DFT results

C10H10Cl2ZnN6O2 in P-1; r²SCAN+D3(BJ); volume 10.1 Å³ per atom
IrCuC4 in Cmmm; DFT (r2SCAN); density of states within about 0.2 eV of the Fermi level 0.458 states/eV per atom
LaRuMnSi2 in I-4m2; hybrid DFT (HSE06); net moment 0.56 μB per atom
TlCaSbCl6 in P312, same cell size and shape as CsCaSbCl6; MS2; hole mass (harmonic mean over directions) 2.629 m_e
LiScTaCoCu2Al3 in Pm; DFT (r2SCAN); lattice constant a 6.240 Å; lattice constant b 3.838 Å; lattice constant c 6.343 Å; density 6.135 g/cm³; mean distance to the nearest neighbour 2.474 Å; β of the conventional cell 117.0 °
MgGaAlS3Se in Cm; SOGGA; mean electron mass 0.29 electron masses
ordered W0.5Mo0.5O3, isolated sheet, biaxial strain ε∥ = +2%; PBE0@PBE (remark: doubtful); electron affinity 6.46 eV
ordered Cs0.5Rb1.5PdH4 in P-4; HSEsol; calculated band gap 4.23 eV